Simulation summary

r²SCAN gives a Ga atom (bonded to 5 O; 3.51 Å from the defect) at an O vacancy holding two H (charge 0; as two H on metals; the missing O was bonded to 3 In and 1 Zn; nearest metals In at 2.1 Å, In at 2.3 Å, Zn at 2.3 Å, In at 2.4 Å and Zn at 2.9 Å) in InGaZnO₄ in the amorphous state (remark: not checked against measurements; a learned potential made the glass; includes a lasting rearrangement of the glass; with the core hole its sign may differ) an initial-state Ga 1s core-level shift (CLS) from the mean Ga binding energy in the defect-free film of -0.14 eV and a Ga 1s BE shift (initial state only, same atom, defective minus pristine) of -0.05 eV.